According to DFT (r2SCAN), a neutral silicon-site vacancy in Cr3Si-type trimolybdenum silicide (Si-rich conditions) has an energy of formation with atoms fixed at their unrelaxed positions of 3.73 eV and a total moment difference (final − initial) of 0.0 μB.